Simulation summary

According to r2SCAN, the (110) surface of Ca4Al6O12Te (I-43m) (remark: may be polar) has a surface formation energy of 1.40 J/m². At the r2SCAN level, a Sc4Ir7Ge6(100) slab (Im-3m) shows a surface formation energy of 2.10 J/m². According to r2SCAN, the (001) surface of MnFeGa (Pnma) has a surface formation energy of 1.67 J/m². At the r2SCAN+D4 level, a perfluoromethane(100) slab (C2/c) shows a surface formation energy of 0.06 J/m². According to r2SCAN, a B2 YAl(100) slab has a surface formation energy of 1.44 J/m². According to r2SCAN, a Ti2SnO6(10-11) slab (P-31m) has a surface formation energy of 0.95 J/m². At the r2SCAN+rVV10 level, a rubidium magnesium triiodide(10-10) slab (P6_3/mmc) shows a surface formation energy of 0.13 J/m². At the r2SCAN level, a La3Ta2N6(101) slab (I4/mmm) shows a surface formation energy of 1.33 J/m². At the r2SCAN level, the (110) surface of Ag2MgSiSe3S (Cm) (remark: perhaps lowered by a distortion) shows a surface formation energy of 0.38 J/m². At the r2SCAN level, an YNiSn3(100) slab (Pbcm) (nonmagnetic calculation) shows a surface formation energy of 1.01 J/m². According to r2SCAN, a TaMn2Pt9(111) slab (P4/mmm) has a surface formation energy of 2.04 J/m². At the r2SCAN level, a Cu3SbTe4(102) slab (I-42m) shows a surface formation energy of 0.28 J/m². According to r2SCAN, the (100) surface of Sc2IrIn8 (P4/mmm) has a surface formation energy of 0.86 J/m². At the r2SCAN level, a NaCl-type manganese mononitride(211) slab shows a surface formation energy of 1.96 J/m². At the r2SCAN level, the (10-1) surface of RbHSeO3 (P-1) shows a surface formation energy of 0.16 J/m². At the r2SCAN level, a Pd4InSi(102) slab (Pmc2_1) shows a surface formation energy of 1.32 J/m². According to r2SCAN, the (231) surface of MnPd4 (I4/m) has a surface formation energy of 1.70 J/m². According to r2SCAN+rVV10, the (211) surface of ZnSiBi2 (I-42d) has a surface formation energy of 0.64 J/m². At the r2SCAN+U level, a neodymium ferrite(121) slab (Pnma) shows a surface formation energy of 1.28 J/m². According to r2SCAN, a Nb3Se4(10-10) slab (P6_3/m) has a surface formation energy of 0.63 J/m². At the r2SCAN level, an Y4Mg3Tl(12-38) slab (R-3m) shows a surface formation energy of 1.13 J/m². At the r2SCAN level, a Hf6NiGa2(10-10) slab (P-62m) (nonmagnetic calculation) shows a surface formation energy of 2.05 J/m². According to r2SCAN, a BeAl2SiN4(110) slab (I-42m) has a surface formation energy of 2.55 J/m². According to r2SCAN+rVV10, a germanium disulphide(130) slab (Ibam) has a surface formation energy of 0.13 J/m². At the r2SCAN level, the (001) surface of ZrMoN2 (P4/mmm) (remark: perhaps lowered by a distortion) shows a surface formation energy of 1.50 J/m². At the r2SCAN level, the (101) surface of Sc2FeRh5B2 (P4/mbm) shows a surface formation energy of 2.43 J/m². At the r2SCAN level, the (100) surface of rock-salt TaC (Fm-3m) shows a surface formation energy of 1.68 J/m². In the lab, TaC (phase not stated) shows a mean surface energy of 1.29 J/m² (1373 K). At the r2SCAN level, a ReO3-type scandium(III) fluoride(100) slab shows a surface formation energy of 0.67 J/m². At the r2SCAN+rVV10 level, the (001) surface of CaAl2O4 (P21/m) shows a surface formation energy of 1.46 J/m². At the r2SCAN level, the (0001) surface of Au5Tl (P6/mmm) shows a surface formation energy of 0.74 J/m². According to r2SCAN, a Ti2Si(201) slab (I4/mcm) has a surface formation energy of 2.49 J/m². According to r2SCAN+rVV10, an ordered Cd0.75Zn0.25Se(110) slab (P-43m) has a surface formation energy of 0.49 J/m².